Computed values

According to DFT (r2SCAN), ordered ZnS0.5Te0.5 in R3m (shear strain of +3.6% between the [0001] and [1-100] directions) has a computed band gap E_g of 0.78 eV. In experiments on unstrained ZnS0.5Te0.5 (alloy), the band gap is 2.36 eV. According to DFT (r2SCAN), AgTiZr in P4/mmm has a computed band gap E_g of 0.00 eV. At the DFT (LDA) level, ordered Ta1.5Nb1.5Pt in Pmm2 shows a computed band gap E_g of 0.00 eV. According to hybrid DFT (HSE06), zinc-blende LiI has a computed band gap E_g of 5.41 eV. As measured, LiI (Fm-3m) has a band gap of 6.0 eV. According to DD-r2SCANH, ReRb2CsO4 in I-4 (ε_biax = +2.4% in the (001) plane) has a computed band gap E_g of 5.02 eV. According to HISS, Mo2Ta3Nb4 in P-3m1 has a computed band gap E_g of 0.00 eV. At the DFT-PBEsol level, rock-salt SrSe shows a computed band gap E_g of 2.04 eV. In the lab, SrSe (Fm-3m) shows a band gap of 3.81 eV (NaCl type, single crystal, 2 K, indirect, X conduction band to Γ valence band). At the AM05 level, BAl4Sb5 in Cm shows a computed band gap E_g of 0.35 eV.